Computed values

According to r²SCAN, CuBaSb [P6_3/mmc] has a magnetization M of 0.00 μB/atom. According to HSE, MgAs2O6 [P42/mnm] has a magnetization M of 0.00 μB/atom. According to r²SCAN, Na8UO6 [R-3] (remark: the magnetic order is undecided) has a magnetization M of 0.13 μB/atom. At the r²SCAN level, Ti2TaO6 [P42/mnm] (remark: the magnetic order is undecided) shows a magnetization M of 0.11 μB/atom. At the r²SCAN level, Sn2Sc6B [Fm-3m] shows a magnetization M of 0.25 μB/atom. At the r²SCAN level, Zr3NiO [Cmcm] shows a magnetization M of 0.00 μB/atom. According to r²SCAN, Hf10AuC8S3 [C2/m] has a magnetization M of 0.00 μB/atom. According to r2SCAN+rVV10, tetragonal BiOI has a magnetization M of 0.00 μB/atom. At the r2SCAN+U level, Y2MoO6 [C2/c] shows a magnetization M of 0.00 μB/atom. At the r²SCAN level, AlZnAsS [Pca2_1] shows a magnetization M of 0.00 μB/atom. At the r2SCAN+rVV10 level, C [Fd-3m] shows a magnetization M of 0.00 μB/atom. At the r²SCAN level, Zn28Ir28B [C2/m] shows a magnetization M of 0.00 μB/atom.